CePuIr2P2 in P-3m1 by DFT (r2SCAN) -> magnetization M 0.00 Bohr magnetons per atom
LiEuF4 in I41/a by DFT (r2SCAN) -> magnetization M 0.00 Bohr magnetons per atom
La2Zn3Si in Fmmm by DFT (r2SCAN) -> magnetization M 0.13 Bohr magnetons per atom
Ag5Mg3F12 in P-62m by DFT (r2SCAN) -> magnetization M 0.05 Bohr magnetons per atom
La2Y2In3 in Cmmm by DFT (r2SCAN) -> magnetization M 0.00 Bohr magnetons per atom
NaMnO2 in Pmmn by r2SCAN+U -> magnetization M 0.00 Bohr magnetons per atom
CrPaTe4 in C2/m by r2SCAN+rVV10 -> magnetization M 0.00 Bohr magnetons per atom
FeSnSbO6 in P42nm by r2SCAN+U -> magnetization M 0.00 Bohr magnetons per atom
Sr4BiSbN in Cmcm by r2SCAN+rVV10 -> magnetization M 0.03 Bohr magnetons per atom
Mg7Mn5O12 in P3m1 by r2SCAN+U -> magnetization M 0.00 Bohr magnetons per atom
MnCo2GaC in P4/mmm by DFT (r2SCAN) -> magnetization M 0.00 Bohr magnetons per atom
CeCBr in C2/m by r2SCAN+rVV10 -> magnetization M 0.00 Bohr magnetons per atom